Computed values

According to DFT-PBEsol, potassium lutetium tetrafluoride [No. 166] (remark: doubtful) has a directionally averaged hole effective mass (harmonic mean) of 5.418 m_e.
According to GLLB-SC, Sn3PtSe8 [No. 12] has a directionally averaged hole effective mass (harmonic mean) of 0.307 m_e.
According to DFT-PBE, MgSnPbBr6 [No. 149] has a directionally averaged hole effective mass (harmonic mean) of 0.540 m_e.
According to r²SCAN+rVV10, ordered W0.5Mo0.5Te2 [No. 8] has a directionally averaged hole effective mass (harmonic mean) of 1.366 m_e.
At the DFT-PBE level, ScAlSi2O7 [No. 5] (remark: doubtful) shows a directionally averaged hole effective mass (harmonic mean) of 2.750 m_e.
At the DFT-PBEsol level, Zr4Co4BiSb3 [No. 215] shows a directionally averaged hole effective mass (harmonic mean) of 1.336 m_e, a highest zone-center phonon frequency of the computed cell of 260.8 1/cm and a ΔH_mix relative to ZrCoBi (F-43m) and ZrCoSb (F-43m) of 2.316 meV per atom.
At the DFT (LDA) level, Zr3GeSi2N8 [No. 6] (remark: doubtful) shows a directionally averaged hole effective mass (harmonic mean) of 1.503 m_e.
At the DFT (LDA) level, tetragonal strontium titanium trioxide (remark: doubtful) shows a directionally averaged hole effective mass (harmonic mean) of 1.523 m_e.
According to DFT-PBE, a 2D sheet of SnBiSbTe4 [No. 12] (1 ML) has a directionally averaged hole effective mass (harmonic mean) of 0.188 m_e.
According to DFT-r2SCAN, Ga2Al4P2Sb3As [P1] (remark: doubtful) has a directionally averaged hole effective mass (harmonic mean) of 0.217 m_e.
At the DFT-PBE level, GeCSi4 [No. 20] shows a directionally averaged hole effective mass (harmonic mean) of 0.366 m_e.
At the revPBE level, YInSi2O7 [No. 5] shows a directionally averaged hole effective mass (harmonic mean) of 2.515 m_e.
According to PW91, ordered CdTe0.125Se0.875 [No. 156] has a directionally averaged hole effective mass (harmonic mean) of 0.150 m_e.
According to DFT (LDA), a 2D sheet of palladium thiophosphate [No. 164] (1 ML) (remark: doubtful) has a directionally averaged hole effective mass (harmonic mean) of 1.113 m_e.
At the PBEsol+U level, MgZnF4 [P-421m] shows a directionally averaged hole effective mass (harmonic mean) of 3.106 m_e.
At the vdW-DF-C09 level, a 2D sheet of α-platinic oxide [No. 164] (4L) shows a directionally averaged hole effective mass (harmonic mean) of 1.772 m_e.
According to DFT-PBE, Ag2MgC2O6 [No. 2] (remark: doubtful) has a directionally averaged hole effective mass (harmonic mean) of 8.176 m_e.
At the DFT-PBE level, Li2Na5AgO4 [No. 12] (remark: doubtful) shows a directionally averaged hole effective mass (harmonic mean) of 3.253 m_e.
According to r²SCAN+rVV10, indium oxide bromide [No. 59] (remark: doubtful) has a directionally averaged hole effective mass (harmonic mean) of 0.757 m_e.
According to DFT-PBEsol, Cd2TiSnO6 [R3] has a directionally averaged hole effective mass (harmonic mean) of 1.248 m_e, a Voigt–Reuss–Hill shear modulus of 47.05 GPa, a Young's modulus (Voigt–Reuss–Hill average) of 128.0 GPa, a highest zone-center phonon frequency of the computed cell of 636.3 1/cm, a ΔH_mix relative to CdSnO3 (R-3) and CdTiO3 (R-3) of 26.92 meV per atom and a polycrystalline Poisson's ratio ν (Hill average) of 0.360.
At the DFT-PBEsol level, Mg2AsI [No. 160] (remark: doubtful) shows a directionally averaged hole effective mass (harmonic mean) of 0.314 m_e.
According to PBE+D3(BJ), a 2D sheet of Bi2Te2S [No. 160] (1 ML) (remark: doubtful) has a directionally averaged hole effective mass (harmonic mean) of 0.676 m_e.
According to DFT (LDA), Zn6Te5Se [No. 115] has a directionally averaged hole effective mass (harmonic mean) of 0.187 m_e.
According to SCAN, SnSiGe4C6 [No. 8] has a directionally averaged hole effective mass (harmonic mean) of 0.380 m_e.